Computed values

Task: estimate the r²SCAN on r²SCAN+rVV10 geometries result for intact adsorbed SiMeCl3 on bare Rh(111) surface (coverage 1.01 per nm²) (remark: at best metastable, as a reacted form is lower).
Answer: Φ (with adsorbate) 4.33 eV

Q: What does r²SCAN on r²SCAN+rVV10 geometries give for reacted CO2 (turned into CHNO2 (with NH from the slab, on Ti)) on TiN(111) slab capped by a complete layer of NH in place of the next N plane (coverage 1.08 per nm²) (remark: an idealized termination; other products may be lower)?
A: The Φ (with adsorbate) is 3.79 eV.